Calculated properties

Formula, Space group, System, Functional, Remark, Result
Al2AsSb, P3m1, -, GW (G₀W₀@PBE), -, theoretical smallest valence-to-conduction band gap at the same k-point 1.089 eV
Ga5NAs4, Imm2, -, DFT (r2SCAN), -, cell volume per atom 20 Å³/atom
cubic TiAuGa, F-43m, "-3.6% biaxial strain in the (001) plane, other dimensions held", hybrid DFT (HSE06), -, theoretical VBM–CBM gap 1.0 eV
rhombohedral Mg₂GeZn₂O₅, R3m, on the lattice of Mg2CdZn2O5, hybrid DFT (HSE06), -, theoretical VBM–CBM gap 1.4 eV
rhombohedral ordered Cd₀.₆Hg₀.₄Te, R3m, -, DFT (PBEsol), -, frequency of the lowest Γ-point optical mode (negative values denote imaginary frequencies) 17.02 cm^-1
rhombohedral ordered Mg₀.₅Cd₀.₅O, R-3m, -, r2SCAN+D4, -, static dielectric constant κ 14
cubic Ce₃CrN, Pm-3m, -, DFT (PBEsol), -, frequency of the lowest Γ-point optical mode (negative values denote imaginary frequencies) 55.39 cm^-1
NaO3, P21, +0.5% uniaxial strain along [001], hybrid DFT (HSE06), doubtful: it relaxed to a cell whose proportions differ from the given one's by over 8%, theoretical VBM–CBM gap 0.0 eV